Computed values

Formula  Space group  Theory  Formation energy [eV/atom]
ScNaO2  No. 166  RPA@r2SCAN  -2.87